Computed values

near-interfacial C_i defect in a SiO2/Si3N4 stack, 1.3 Å into the amorphous SiO2 from interface 2, bonded to 1 N + 1 O + 1 Si at charge +2, bonded to 1 O + 2 Si at charge -2 by DFT (r2SCAN) (remark: one site in one model; shallow levels aren't counted; the defect moves or rebonds away from this site) -> thermodynamically stable charge state with EF at the valence band maximum of amorphous Si3N4 0.00 e, thermodynamically stable charge state for EF at the a-Si3N4 CBM -2 e